First-principles data

At the HSE06+rVV10 on r2SCAN+rVV10 geometries level, one Nb atom on free-standing graphene with a divacancy whose 4 rim atoms are replaced by N (remark: the same calculation in r2SCAN+rVV10 missed its lab check) shows a binding energy at the global-minimum site with respect to the free atom, positive if bound of 7.98 eV, a transition-state energy for penetration relative to the free atom of -7.13 eV, a ΔE at the most stable site, relative to an adatom on the defect-free sheet of -6.78 eV and a transition-state energy of through-layer migration, adatom on the pristine layer as reference of -5.93 eV. At the HSE06+rVV10 on r2SCAN+rVV10 geometries level, Ag single atom on freestanding 1H-MoS<sub>2</sub> (monolayer) with a 21.8° tilt grain boundary of 5-7 dislocation cores and S-S bonds (remark: the same calculation in r2SCAN+rVV10 missed its lab check) shows a binding energy at the global-minimum site with respect to the free atom, positive if bound of 1.70 eV and a ΔE at the most stable site, relative to an adatom on the defect-free sheet of -0.98 eV. At the HSE06+rVV10 on r2SCAN+rVV10 geometries level, one Ga adatom on unsupported monolayer graphene bearing a divacancy in the 555-777 configuration (remark: the same calculation in r2SCAN+rVV10 missed its lab check) shows a binding energy at the global-minimum site with respect to the free atom, positive if bound of 2.60 eV, a transition-state energy for penetration relative to the free atom of 2.87 eV, a ΔE at the most stable site, relative to an adatom on the defect-free sheet of -1.60 eV and a transition-state energy of through-layer migration, adatom on the pristine layer as reference of 3.87 eV. At the r²SCAN level, the Si_Cu–F_Cu defect pair in cubic Cu (copper) (space group No. 225) (108-site supercell, 3.97 Å apart, on lattice sites 3.57 Å apart, sharing no host neighbours) (remark: this method missed its lab check on indium's pairs in Cu and Ag) shows a binding energy (positive for attraction) of 0.115 eV. At the r2SCAN+rVV10 level, one Pt atom on free-standing monolayer 1H-MoS2 with two S vacancies, one in each face and as close as they can be, at 6% biaxial tension (remark: this method missed its lab check) shows a binding energy at the global-minimum site with respect to the free atom, positive if bound of 7.27 eV, a transition-state energy for penetration relative to the free atom of -7.26 eV, an E<sub>f</sub> at the lowest-energy site (μ_Pt = bulk Pt) of -1.16 eV and an E<sub>TS</sub> for penetration vs. bulk Pt of -1.15 eV. At the r2SCAN+rVV10 level, single-atom Co on a suspended graphene monolayer with a 21.8° misorientation tilt grain boundary built from pentagons and heptagons (remark: this method missed its lab check) shows a binding energy at the global-minimum site with respect to the free atom, positive if bound of 1.15 eV, a transition-state energy for penetration relative to the free atom of 2.77 eV, an E<sub>f</sub> at the lowest-energy site (μ_Co = bulk Co) of 3.74 eV, an E<sub>TS</sub> for penetration vs. bulk Co of 7.67 eV, a ΔE at the most stable site, relative to an adatom on the defect-free sheet of -0.33 eV and a transition-state energy of through-layer migration, adatom on the pristine layer as reference of 3.60 eV. At the r²SCAN level, the Ti-B pair (Ti on Al's site and interstitial B) in Al (space group Fm-3m) (108-site supercell, 3.18 Å apart, sharing 3 host neighbours, B beside 6 Al) (remark: not checked against measurements; the interaction reaches far, so further shells and periodic images may matter) shows a binding energy (positive for attraction) of -0.191 eV. According to RPBE on r2SCAN+rVV10 geometries, one Sc atom on free-standing monolayer 1H-MoSe2 with a vacancy of one Mo and all its six Se neighbours (remark: the same calculation in r2SCAN+rVV10 missed its lab check; includes a lasting relaxation of the sheet; the empty opening is metastable) has a binding energy at the global-minimum site with respect to the free atom, positive if bound of 6.29 eV and a ΔE at the most stable site, relative to an adatom on the defect-free sheet of -4.99 eV. At the r2SCAN+rVV10 level, one Cr atom on suspended single-layer 1H-MoS<sub>2</sub> with one O substituting for S on the upper side (remark: this method missed its lab check) shows a binding energy at the global-minimum site with respect to the free atom, positive if bound of 1.53 eV, an E<sub>f</sub> at the lowest-energy site (μ_Cr = bulk Cr) of 2.22 eV and a ΔE at the most stable site, relative to an adatom on the defect-free sheet of -0.16 eV. At the rev-vdW-DF2 on r2SCAN+rVV10 geometries level, one Li adatom on free-standing monolayer h-BN with a four-atom hole (one N and its three neighbours) whose 6 rim atoms are replaced by O (remark: the same calculation in r2SCAN+rVV10 missed its lab check) shows a binding energy at the global-minimum site with respect to the free atom, positive if bound of 1.21 eV and a ΔE at the most stable site, relative to an adatom on the defect-free sheet of -1.04 eV. According to r2SCAN+rVV10, a lone Rh atom on free-standing graphene with a divacancy edge-decorated by one H per rim atom (4 rim atoms) (remark: this method missed its lab check) has a binding energy at the global-minimum site with respect to the free atom, positive if bound of 2.91 eV, a transition-state energy for penetration relative to the free atom of -1.96 eV, an E<sub>f</sub> at the lowest-energy site (μ_Rh = bulk Rh) of 2.88 eV, an E<sub>TS</sub> for penetration vs. bulk Rh of 3.83 eV, a ΔE at the most stable site, relative to an adatom on the defect-free sheet of -1.51 eV and a transition-state energy of through-layer migration, adatom on the pristine layer as reference of -0.56 eV. According to rev-vdW-DF2 on r2SCAN+rVV10 geometries, one Mn atom on free-standing monolayer 1H-WS2 with one S vacancy in the upper face (remark: the same calculation in r2SCAN+rVV10 missed its lab check) has a binding energy at the global-minimum site with respect to the free atom, positive if bound of 3.19 eV, a transition-state energy for penetration relative to the free atom of 1.43 eV, a ΔE at the most stable site, relative to an adatom on the defect-free sheet of -2.75 eV and a transition-state energy of through-layer migration, adatom on the pristine layer as reference of 1.87 eV.